At the r2SCAN+rVV10 level, the point defect Hf$_\text{Nb}$ in double perovskite Sr$_{2}$CoNbO$_{6}$ in Fm$\bar{3}$m (1 in 4) (remark: doubtful: the cells may be in different spin or electronic states, so their differences needn't come from the stated change) shows a net magnetic moment of the simulation cell (spin only) of 17 μB and a maximum local spin moment of 3.195 μB.
According to GGA-PBEsol, Cu substituting for Pd (next to 4 Ag and 8 Pd) in Pd6AuAg in P4/mmm (1 in 24) has an energy of substitution of -0.08 eV.
At the GGA-PBEsol level, Pb substituting for Sb (4-fold site) in BaPdZnSb2 in Cmme (1 in 12) shows an energy of substitution of 0.54 eV.
According to HSE, Cs$_{2}$CaCl$_{2}$I$_{2}$(100) in I4/mmm (5.4 Å film) has an ionization potential of 6.34 eV.